Simulation summary

compound  space group  method  remark  magnetic moment [μB/atom]
V5Ni6Sn6  No. 8  r2SCAN  the magnetic order is undecided  0.06